Computed values

Formula & Space group & Method & Mean density of states in a window of roughly ±0.2 eV centred on E$_F$ [states/eV per atom] & Average band velocity magnitude at E$_F$ [10⁵ m/s] \\
\hline
NbVW & P3m1 & TM & 1.139 & 3.740 \\